| formula | space group | case | functional | remark | surface formation energy [J/m^2] |
|---|---|---|---|---|---|
| SrScCuTe3(010) surface | No. 11 | 8.4 Å thick | HSE06 | - | 0.49 |
| BaSrTe2 | R-3m | (10-10) surface, 8.3 Å film | HSE06 | - | 0.70 |
| TiVO4 | P21/m | (010) surface, 11.0 Å film | SevenNet-l3i5 (machine-learned potential) | - | 0.42 |
| La4AuAg2Ga(10-10) surface | No. 166 | 4.6 Å thick | PET-OMAD-S (machine-learned potential) | - | 0.86 |
| TiAl12(001) surface | No. 204 | 11.4 Å thick | LDA | doubtful: it includes the strain energy of another functional's geometry | 1.16 |
| RuPtZnAl(110) surface | No. 216 | 4.2 Å thick | r2SCAN+SOC | - | 2.10 |
| D019 Ti3Sn | P63/mmc | (10-11) surface, 3.4 Å film | PBEsol | - | 2.02 |
| SrTiF6(110) surface | No. 225 | 9.1 Å thick | PBEsol | - | 0.50 |
| Ti3Co | Imm2 | (100) surface, 7.1 Å film | r2SCAN | doubtful: it includes the strain energy of another functional's geometry | 2.21 |
| KPdH | Cmcm | (100) surface, 5.4 Å film | HSE06 | - | 0.28 |
| Ta3In | P4/mmm | (110) surface, 4.8 Å film | SG4 | - | 2.09 |
| TiW2Mn(110) surface | No. 216 | 4.3 Å thick | BLYP | doubtful: it includes the strain energy of another functional's geometry | 2.19 |